normal spinel Mg<sub>2</sub>TiO<sub>4</sub>, neutral O vacancy; r2SCAN; M<sub>tot</sub>(with vacancy) − M<sub>tot</sub>(pristine): 0.00 μB
ScZr<sub>2</sub>N<sub>4</sub> (100) in I-42d, #122; r2SCAN; surface energy γ: 1.0 J m⁻²
AgZnInTe3 in Cm; HSE06; calculated band gap E<sub>g</sub>: 1.0 eV
La<sub>3</sub>VO<sub>7</sub> in Pnma, #62; r2SCAN; heat of formation: -3.4 eV per atom
CoPt<sub>2</sub> in P-3m1, #164; r2SCAN (remark: the magnetic order is undecided); largest site-resolved magnetic moment: 2.17 μB; magnetisation μ<sub>0M</sub>: 0.73 T; Fermi-level spin polarization magnitude: 52 %; ferromagnetic stabilization energy relative to the lowest competing magnetic order: 3 meV per magnetic atom
H<sub>6</sub>Si<sub>2</sub>C<sub>2</sub>O<sub>3</sub> (0001) in P321, #150; HSE06, as a correction to r2SCAN+rVV10; E<sub>vac</sub> − E<sub>VBM</sub> (HSE06): 7.63 eV; EA (HSE06, most stable surface): 0.94 eV
Sc2TaN3 in Pnma; r2SCAN; mean atomic volume: 11 Å³/atom
K<sub>6</sub>Si<sub>2</sub>H<sub>5</sub>S<sub>4</sub>F in C2, #5; HSE06; magnetic moment: 0.0 Bohr magnetons per atom